DFT results

first transition state in the aqueous cleavage of the Si-O bond of Si(OSiH3)(CH3)2-OSiH3 (a cluster model of a low-k organosilicate) by HF, 3 further explicit waters, etchant at 1 mol/L, associative path; at this point: Si-F forms and 2 H transfers; B3LYP-D4/C-PCM; Si-O distance (bond to the leaving group) 1.711 Å; magnitude of the imaginary frequency 522 cm-1; Si-F distance (forming bond) 1.889 Å; angle between the forming bond and the bond to the leaving group 84 degrees
third transition state in the aqueous cleavage of the Si-O bond of SiF3-OSi(OH)3 (a cluster model of SiO2) by water (helped by H2SO4), 3 further explicit waters, etchant at 1 mol/L, its parts already together, associative path; at this point: H transfer; B3LYP-D4/C-PCM; Si-O distance (bond to the leaving group) 1.849 Å; magnitude of the imaginary frequency 456 cm-1
second transition state in the aqueous cleavage of the Si-O bond of Si(OPO(OH)2)(OSiH3)2-OSiH3 (a cluster model of SiO2) by F⁻, 3 further explicit waters, etchant at 1 mol/L, associative path; at this point: Si-O breaks and H transfer; B3LYP-D4/C-PCM; Si-O distance (bond to the leaving group) 1.933 Å; magnitude of the imaginary frequency 356 cm-1
first intermediate in the aqueous cleavage of the Si-O bond of SiH3-OSiH3 (a cluster model of hydrogen silsesquioxane) by acid hydrolysis with H3O⁺, 3 further explicit waters, etchant at 1 mol/L, associative path; at this point: adduct; B3LYP-D4/C-PCM; Si-O distance (bond to the leaving group) 1.732 Å
precursor complex for gas-phase conversion of Si(CH3)3(OCH3) and HOSiH2OSiH2OH into Si(CH3)3(OSiH2OSiH2OH) and CH3OH, singlet; second reactant: a molecular model of a pair of neighbouring silanols; surface modeled: silica; ωB97X-D3(BJ); Si-O distance (bond that the reaction breaks) 1.69 Å; Si-O Mayer bond order (bond that the reaction breaks) 0.90; H-O distance (bond that the reaction breaks) 0.97 Å; H-O Mayer bond order (bond that the reaction breaks) 0.89; Si-O distance (bond that the reaction forms) 3.56 Å; Si-O Mayer bond order (bond that the reaction forms) 0.04
second transition state in the aqueous cleavage of the Si-O bond of Si(OH)2F-OSiH3 (a cluster model of SiO2) by HF2⁻ with NH4⁺, 3 further explicit waters, etchant at 1 mol/L, its parts already together, associative path; at this point: Si-O breaks and H transfer; B3LYP-D4/C-PCM; Si-O distance (bond to the leaving group) 2.172 Å; magnitude of the imaginary frequency 145 cm-1
second intermediate of Si-O bond breaking in the aqueous etching of SiO2 by HF (modeled with the Si(OSiH3)(OH)F-OSiH3 cluster), 3 further explicit waters, etchant at 1 mol/L, associative path; at this point: adduct; B3LYP-D4/C-PCM; Si-O distance (bond to the leaving group) 1.865 Å
the second transition state in the aqueous cleavage of the Si-O bond of SiF3-OSi(OSiH3)3 (a cluster model of SiO2) by F⁻, 3 further explicit waters, etchant at 1 mol/L, associative path; at this point: Si-O forms; B3LYP-D4/C-PCM; Si-O distance (bond to the leaving group) 1.687 Å; magnitude of the imaginary frequency 81 cm-1; Si-O distance (forming bond) 3.008 Å; angle between the forming bond and the bond to the leaving group 77 degrees
first transition state in the aqueous cleavage of the Si-O bond of SiF3-OB(OH)3⁻ (a cluster model of borosilicate glass) by HF, 3 further explicit waters, etchant at 1 mol/L, associative path; at this point: Si-F forms; B3LYP-D4/C-PCM; Si-O distance (bond to the leaving group) 1.578 Å; magnitude of the imaginary frequency 97 cm-1; Si-F distance (forming bond) 2.453 Å; angle between the forming bond and the bond to the leaving group 83 degrees
the third intermediate in the aqueous cleavage of the Si-O bond of Si(OSiH3)2(OH)-OSiH3 (a cluster model of SiO2) by NH3, 3 further explicit waters, etchant at 1 mol/L, associative path; at this point: adduct; B3LYP-D4/C-PCM; Si-O distance (bond to the leaving group) 1.726 Å; Si-N distance (new bond) 1.958 Å; angle between the new bond and the bond to the leaving group 89 degrees
second transition state in the aqueous cleavage of the Si-O bond of SiH-O at a corner of the cage Si4O6, whose other corners bear H (a cluster model of hydrogen silsesquioxane) by HF2⁻, 3 further explicit waters, etchant at 1 mol/L, associative path; at this point: Si-O breaks; B3LYP-D4/C-PCM; Si-O distance (bond to the leaving group) 2.230 Å; magnitude of the imaginary frequency 148 cm-1
fourth transition state in the aqueous cleavage of the Si-O bond of Si(OSiH3)2Cl-OSiH3 (a cluster model of SiO2) by water (helped by H3PO4), 3 further explicit waters, etchant at 1 mol/L, associative path; at this point: Si-O breaks; B3LYP-D4/C-PCM; Si-O distance (bond to the leaving group) 2.296 Å; magnitude of the imaginary frequency 126 cm-1
initial intermediate in aqueous-phase Si–O bond breaking by H3PO4 in the Si(OSiH3)(OH)F–OSiH3 cluster model of SiO2, 3 further explicit waters, etchant at 1 mol/L, associative path; at this point: adduct; B3LYP-D4/C-PCM; Si-O distance (bond to the leaving group) 1.681 Å
the fourth transition state in the aqueous cleavage of the Si-O bond of Si(OH)3-OSn(OH)3 (a cluster model of a silicate of Sn) by HF2⁻, 3 further explicit waters, etchant at 1 mol/L, associative path; at this point: Si-O breaks and H transfer; B3LYP-D4/C-PCM; Si-O distance (bond to the leaving group) 2.375 Å; magnitude of the imaginary frequency 33 cm-1
the first intermediate in the aqueous cleavage of the Si-O bond of Si(CH(CH3)2)(OH)2-OSiH3 (a cluster model of a low-k film or a silane's monolayer) by HF with H3O⁺, 3 further explicit waters, etchant at 1 mol/L, its parts already together, associative path; at this point: adduct; B3LYP-D4/C-PCM; Si-O distance (bond to the leaving group) 1.654 Å; Si-F distance (new bond) 1.708 Å; angle between the new bond and the bond to the leaving group 94 degrees
first transition state in the aqueous cleavage of the Si-O bond of Si(NH2)(OH)2-OSiH3 (a cluster model of silicon oxynitride) by F⁻, 3 further explicit waters, etchant at 1 mol/L, associative path; at this point: Si-F forms; B3LYP-D4/C-PCM; Si-O distance (bond to the leaving group) 1.667 Å; magnitude of the imaginary frequency 140 cm-1; Si-F distance (forming bond) 2.286 Å; angle between the forming bond and the bond to the leaving group 178 degrees
second transition structure along the aqueous reaction pathway for water-induced Si–O scission in SiO2 modeled as a Si(OSiH3)(OH)2-OSiH3 cluster, 3 further explicit waters, in pure water, associative path; at this point: 2 H transfers; B3LYP-D4/C-PCM; Si-O distance (bond to the leaving group) 1.754 Å; magnitude of the imaginary frequency 642 cm-1
aqueous species SiH(OSiH3)2–OSiH3, dash indicates the target bond, before onset of attack; B3LYP-D4/C-PCM; Si-O distance (bond to the leaving group) 1.628 Å
intermediate in the aqueous cleavage of the Si-O bond of Si(CH2CH2CF3)(OH)2-OSiH3 (a cluster model of a low-k film or a silane's monolayer) by F⁻, 3 further explicit waters, etchant at 1 mol/L, associative path; at this point: adduct; B3LYP-D4/C-PCM; Si-O distance (bond to the leaving group) 1.788 Å; Si-F distance (new bond) 1.759 Å; angle between the new bond and the bond to the leaving group 174 degrees
second intermediate in the aqueous cleavage of the Si-O bond of Si(OH)2-O in the ring Si(OH)2O(Si(OH)2O)3 (a cluster model of SiO2) by HF with H3O⁺, 3 further explicit waters, etchant at 1 mol/L, its parts already together, associative path; at this point: adduct; B3LYP-D4/C-PCM; Si-O distance (bond to the leaving group) 1.724 Å; Si-F distance (new bond) 1.726 Å; angle between the new bond and the bond to the leaving group 173 degrees
transition state in the aqueous cleavage of the Si-O bond of Si(CH3)-O at a corner of the cage Si4O6, whose other corners bear H (a cluster model of a low-k organosilicate) by water, 3 further explicit waters, in pure water, direct path with no adduct; at this point: Si-O forms, Si-O breaks and 4 H transfers; B3LYP-D4/C-PCM; Si-O distance (bond to the leaving group) 1.953 Å; magnitude of the imaginary frequency 520 cm-1; Si-O distance (forming bond) 1.774 Å; angle between the forming bond and the bond to the leaving group 172 degrees
fifth transition state in the aqueous cleavage of the Si-O bond of Si(OH)3-OB(OH)3⁻ (a cluster model of borosilicate glass) by HF with H3O⁺, 3 further explicit waters, etchant at 1 mol/L, its parts already together, associative path; at this point: Si-O breaks; B3LYP-D4/C-PCM; Si-O distance (bond to the leaving group) 2.234 Å; magnitude of the imaginary frequency 138 cm-1
first transition state in the aqueous cleavage of the Si-O bond of Si(OSiH3)(CH3)2-OSiH3 (a cluster model of a low-k organosilicate) by water, 3 further explicit waters, in pure water, associative path; at this point: Si-O forms; B3LYP-D4/C-PCM; Si-O distance (bond to the leaving group) 1.767 Å; magnitude of the imaginary frequency 93 cm-1; Si-O distance (forming bond) 1.947 Å; angle between the forming bond and the bond to the leaving group 80 degrees
initial intermediate in aqueous-phase Si–O bond breaking by HF in the Si(OSiH3)(OH)2–OSiH3 cluster model of SiO2, 6 further explicit waters, etchant at 1 mol/L, associative path; at this point: adduct; B3LYP-D4/C-PCM; Si-O distance (bond to the leaving group) 1.778 Å; Si-F distance (new bond) 1.725 Å; angle between the new bond and the bond to the leaving group 178 degrees
the third transition state in the aqueous cleavage of the Si-O bond of Si(OH)3-OSiH3 (a cluster model of SiO2) by water (helped by acetic acid), 3 further explicit waters, etchant at 1 mol/L, associative path; at this point: H transfer; B3LYP-D4/C-PCM; Si-O distance (bond to the leaving group) 1.856 Å; magnitude of the imaginary frequency 550 cm-1
intermediate in the aqueous cleavage of the Si-O bond of Si(OH)3-OSiH3 (a cluster model of SiO2) by acid hydrolysis with H3O⁺, 1 further explicit water, etchant at 1 mol/L, associative path; at this point: adduct; B3LYP-D4/C-PCM; Si-O distance (bond to the leaving group) 1.810 Å
the first transition state in the aqueous cleavage of the Si-O bond of SiH2(OSiH3)-OSiH3 (a cluster model of hydrogen silsesquioxane) by HF with H3O⁺, 3 further explicit waters, etchant at 1 mol/L, its parts already together, associative path; at this point: Si-F forms and 2 H transfers; B3LYP-D4/C-PCM; Si-O distance (bond to the leaving group) 1.738 Å; magnitude of the imaginary frequency 224 cm-1; Si-F distance (forming bond) 2.122 Å; angle between the forming bond and the bond to the leaving group 176 degrees
third intermediate in the aqueous cleavage of the Si-O bond of Si(OH)3-OTi(OH)3 (a cluster model of a silicate of Ti) by HF with H3O⁺, 3 further explicit waters, etchant at 1 mol/L, its parts already together, associative path; at this point: adduct; B3LYP-D4/C-PCM; Si-O distance (bond to the leaving group) 1.696 Å; Si-F distance (new bond) 1.712 Å; angle between the new bond and the bond to the leaving group 93 degrees
first TS of Si-O cleavage (SiO2 cluster model Si(OH)3-OSiH3, etching species F⁻, aqueous), 1 further explicit water, etchant at 1 mol/L, associative path; at this point: Si-F forms; B3LYP-D4/C-PCM; Si-O distance (bond to the leaving group) 1.669 Å; magnitude of the imaginary frequency 168 cm-1; Si-F distance (forming bond) 2.224 Å; angle between the forming bond and the bond to the leaving group 176 degrees
third intermediate in the aqueous cleavage of the Si-O bond of Si(OSiH3)2F-OSiH3 (a cluster model of SiO2) by F⁻, 3 further explicit waters, etchant at 1 mol/L, associative path; at this point: adduct; B3LYP-D4/C-PCM; Si-O distance (bond to the leaving group) 2.006 Å
the second intermediate in the aqueous cleavage of the Si-O bond of Si(OH)3-OSiH3 (a cluster model of SiO2) by HF with acetic acid, 3 further explicit waters, etchant at 1 mol/L, its parts already together, associative path; at this point: adduct; B3LYP-D4/C-PCM (remark: a structure keeps a stray imaginary mode); Si-O distance (bond to the leaving group) 1.652 Å; Si-F distance (new bond) 1.706 Å; angle between the new bond and the bond to the leaving group 94 degrees
first intermediate in the aqueous cleavage of the Si-O bond of Si(CH3)(OH)2-OSiH3 (a cluster model of a low-k organosilicate) by HF with H3PO4, 3 further explicit waters, etchant at 1 mol/L, its parts already together, associative path; at this point: adduct; B3LYP-D4/C-PCM; Si-O distance (bond to the leaving group) 1.792 Å; Si-F distance (new bond) 1.803 Å; angle between the new bond and the bond to the leaving group 173 degrees